DFT results

crystal & case & theory & remark & log10 of the rate constant of desorption of the gaseous product in s⁻¹ (250 °C) & log10 of the reaction probability per collision (250 °C) \\
\hline
methyl-terminated amorphous SiO$_2$ with residual OH (2.8 Si-CH$_3$ and 1.4 OH per nm²), a model of SiOCH & reaction O-H* + Ru(EtCp)2 → O-Ru(EtCp)* + EtCpH (Ru(EtCp)2 = bis(ethylcyclopentadienyl)ruthenium) at a full inhibitor layer of HCOOH (bound by HCOOH + OH* → CHO2* + H2O; 1.4 per nm²), less one molecule per cell,, 1.45 nm² periodic slab, gas held at 10 Pa & transition-state theory on r2SCAN+rVV10 & not checked against measurements; one patch of a glass that a learned potential made; the slab may have a lower form; with estimated vibrations & 6.5 & -23.9 \\